First-principles data

| compound | system | method | remark | activation barrier (from the adsorbed state) [eV] |
|---|---|---|---|---|
| amorphous SiO2 with 4.1 Si-CH3 per nm² | etch step (*O)2Si(CH3)2 + H2O(g) → (*O)2Si(CH3)(OH) + CH4(g) (H2O replacing CH3), at the Si that starts bonded to O at 1.64, O at 1.65, C at 1.84 and C at 1.85 Å, whose 1.85 Å bond breaks, 1.45 nm² cell | HSE06-D3(BJ)//r2SCAN+rVV10 with a CCSD(T) cluster correction | r2SCAN+rVV10 missed its lab check on barriers; may include the release of crowding strain; one patch of a glass that a learned potential made; one site of one small amorphous model | 2.54 |